First-principles data

| Crystal | Space group | Functional | Remark | net magnetic moment μ [μB per atom] |
|---|---|---|---|---|
| Mn1 Mo1 Ru6 | P-6m2 | DFT-r2SCAN | - | 0.16 |
| NbGe3 | P2221 | DFT-r2SCAN | - | 0.00 |
| Cr2 Se5 Sn1 | Pnna | r2SCAN+rVV10 | - | 0.00 |
| Ni1 P2 Th2 | P6_3/mmc | DFT-r2SCAN | - | 0.00 |
| Mg2TiCN4 | Cm | r2SCAN+rVV10 | - | 0.00 |
| μ-Nb6Co7 | R-3m | DFT-r2SCAN | the magnetic order is undecided | 0.00 |
| Ba1 Ni1 O4 Y1 | P2_1/m | r2SCAN+U | the magnetic order is undecided | 0.14 |
| Ga2 Sc3 | P-3m1 | DFT-r2SCAN | - | 0.00 |